Simulation summary

When C₁₄N₂H₆SeS (P1) is calculated with PBEsol+D3(BJ) (remark: doubtful: it includes the strain energy of another functional's geometry), the ΔEf is 0.09 eV per atom.
When tungsten replacing molybdenum (W_{Mo}) in Hf₂MoO₆ (P-1) (1/4 substitution) is calculated with HSE06, the total spin moment per cell is 8 Bohr magnetons and the maximum atom-resolved spin moment is 1.594 Bohr magnetons.
When hafnium replacing scandium (Hf_{Sc}) in Sc₂Pt₅Ge (Pbam) (1/8 substitution) is calculated with r2SCAN+D3(BJ), the DOS near EF (about ±0.4 eV) is 0.542 states/eV per atom.
We ran PBEsol on an In₂GaTe₂Se(100) slab (Imm2) (4.2 Å thick film) (remark: doubtful) and found that its DOS near EF (about ±0.2 eV) is 0.437 states/eV per atom.
We ran r2SCAN on MgZr₆Sn (P-6m2) and found that its elastic stiffness constant C33 is 178.2 GPa, its elastic stiffness constant C44 is 43.96 GPa, its Poisson's ratio (Voigt–Reuss–Hill average) is 0.291, its speed of sound (longitudinal, polycrystalline) is 4.935 km s⁻¹, its S-wave velocity of the polycrystalline material is 2.680 km s⁻¹ and its Debye characteristic temperature from elastic data is 315.8 K.
We ran r2SCAN on ZrAg4 (Immm) and found that its computed bandgap energy is 0.00 eV.
We ran r2SCAN+D3(BJ) on KNaZnSe2 (C2/c) and found that its directional harmonic mean hole mass ⟨1/mh*⟩⁻¹ is 0.852 m₀.
When Ti₄Al₇Ge (C2) (middle pair) is calculated with PBEsol, the DOS near EF (about ±0.4 eV) is 0.499 states/eV per atom and the energy of the pair relative to the two isolated defects is 0.077 eV.